rhombohedral Fr$_4$ZnAsP (R3m) was studied in SCAN (remark: doubtful: it includes the strain energy of another functional's geometry), where its energy of mixing from Fr4ZnP2 and Fr4ZnAs2 in the R-3m structure equals 0.656 meV/atom.